| crystal | space group | system | theory | remark | result |
|---|---|---|---|---|---|
| (benzene)(1,3-cyclohexadiene)ruthenium adsorbed on α-cristobalite SiO2(101) with 4.9 single silanols per nm² | - | adsorbed without dissociation, 0.61/nm² | RPBE-D3//r2SCAN+rVV10 | the same calculation in r2SCAN+rVV10 missed its lab check | E_slab+ads − E_slab − E_ads,free -0.76 eV |
| clean Ru(0001) | - | reaction [C5H7O2]* + Ru(chd)(CO)3 → [C5H7O2]Ru(chd)(CO)2* + CO (Ru(chd)(CO)3 = tricarbonyl(1,3-cyclohexadiene)ruthenium) at a full inhibitor layer of acetylacetone (enol) (bound by Hacac → C5H7O2* + ½ H2; 2.5 per nm²), less one molecule per cell,, surface cell area 1.57 nm² | r2SCAN+rVV10 | not checked against measurements; an unconfirmed saddle | apparent barrier (transition state vs. separated reactants) -0.45 eV; activation barrier from the adsorbed state 2.75 eV |
| amorphous InGaZnO4 of low density (5.24 g/cm³) | - | 10 O atoms (those within 4 Å of the defect) at an O vacancy (charge +2; the missing O was bonded to 2 Ga and 1 Zn; nearest metals Zn at 1.7 Å, Ga at 2.6 Å, Ga at 2.8 Å, Ga at 3.6 Å and Ga at 3.7 Å) | r2SCAN | not checked against measurements; a learned potential made the glass; includes a lasting rearrangement of the glass; without the cell's charged background, about 0.2 eV higher per unit of positive charge | mean initial-state O 1s core-level shift (CLS) in binding energy vs. the same atoms without the defect 0.15 eV |
| diamond cubic Si | Fd-3m | interstitial B, net spin 1 μB at charge 0 and 0 μB at charge -1 | DD-r2SCAN + one-dimensional multiphonon theory with HSE06 coupling | one charge is never the lowest (negative U); from an extrapolated curve; other routes probably dominate; such values missed their lab check badly, and real capture can be far faster | direct MPE hole capture cross section at room temperature (initial charge -1) 6.1e-19 cm² |